Calculated properties

optPBE-vdW predicts that LaAuN [P4/nmm] has a bulk modulus of 107 GPa.